Calculated properties

We ran r²SCAN molecular dynamics on a recoiling As atom in GaAs (F-43m) (bonded to 4 Ga, 144-atom cell at 0 K, kicked along [-0.2 -1 -0.57], 29° from pointing at a bonded neighbour, on a line that passes 1.2 Å from the Ga atom 2.1 Å ahead, one trajectory after a recoil of 22.6 eV) and found that its number of As lattice sites left unoccupied is 0.00, its number of Ga lattice sites left unoccupied is 0.00, its number of displaced atoms remaining (interstitial, off-site or antisite) is 2, its number of replacement atoms (excluding antisites) is 0.00 and its final displacement of the primary knock-on atom is 2.4 Å.